DFT results

Sb4Se3S3 (Pmc21) by r2SCAN+rVV10 => volume 26.8 Å³/atom